According to r2SCAN meta-GGA, TiCu3Cs2F12 in No. 14 has a stiffness coefficient c46 of -4.0 GPa.
At the r2SCAN+rVV10 level, Al2BaTe4 in No. 97 shows a stiffness coefficient c11 of 40.1 GPa, a stiffness coefficient c12 of 17.5 GPa, a stiffness coefficient c13 of 16.7 GPa, a stiffness coefficient c33 of 66.8 GPa, a stiffness coefficient c44 of 20.1 GPa and a stiffness coefficient c66 of 15.1 GPa.
According to r2SCAN meta-GGA, Al6GaAg2 in No. 71 has a stiffness coefficient c11 of 123 GPa, a stiffness coefficient c12 of 62.6 GPa, a stiffness coefficient c13 of 70.4 GPa, a stiffness coefficient c22 of 134 GPa, a stiffness coefficient c23 of 90.0 GPa and a stiffness coefficient c33 of 93.7 GPa.
According to r2SCAN meta-GGA, SnCa3 in No. 194 has a stiffness coefficient c11 of 57.3 GPa, a stiffness coefficient c12 of 17.3 GPa, a stiffness coefficient c13 of 18.0 GPa, a stiffness coefficient c33 of 71.1 GPa and a stiffness coefficient c44 of 25.3 GPa.
At the r2SCAN meta-GGA level, Sc3Se4 in No. 65 shows a stiffness coefficient c44 of 39.6 GPa, a stiffness coefficient c55 of 55.0 GPa and a stiffness coefficient c66 of 38.1 GPa.
At the r2SCAN meta-GGA level, Mg3Rh3Zn in Cmmm shows a stiffness coefficient c11 of 162 GPa, a stiffness coefficient c12 of 64.4 GPa, a stiffness coefficient c13 of 77.7 GPa, a stiffness coefficient c22 of 164 GPa, a stiffness coefficient c23 of 59.0 GPa and a stiffness coefficient c33 of 181 GPa.
At the r2SCAN meta-GGA level, Ga4Co2Hf3 in No. 174 shows a stiffness coefficient c11 of 240 GPa, a stiffness coefficient c12 of 88.0 GPa, a stiffness coefficient c13 of 121 GPa, a stiffness coefficient c33 of 201 GPa and a stiffness coefficient c44 of 109 GPa.
According to r2SCAN meta-GGA, Ti5Ta5Nb2 in P-1 has a stiffness coefficient c45 of 0.9 GPa, a stiffness coefficient c46 of 6.0 GPa and a stiffness coefficient c56 of 2.7 GPa.
According to r2SCAN+rVV10, LiGa(BO3)(OH)·H2O in No. 9 has a stiffness coefficient c44 of 8.6 GPa, a stiffness coefficient c55 of 10.8 GPa, a stiffness coefficient c66 of 43.3 GPa, a stiffness coefficient c15 of -3.2 GPa, a stiffness coefficient c25 of -1.8 GPa and a stiffness coefficient c35 of -2.8 GPa.
At the r2SCAN+rVV10 level, C8H12CdN6O4S2 in P21/c shows a stiffness coefficient c46 of 1.4 GPa.
At the r2SCAN meta-GGA level, BiRhSbO6 in P-31c shows a stiffness coefficient c11 of 252 GPa, a stiffness coefficient c12 of 118 GPa, a stiffness coefficient c13 of 82.1 GPa, a stiffness coefficient c33 of 132 GPa, a stiffness coefficient c44 of 72.5 GPa and a stiffness coefficient c15 of 20.3 GPa.
At the r2SCAN meta-GGA level, La2OS2 in P21/c shows a stiffness coefficient c46 of -1.9 GPa.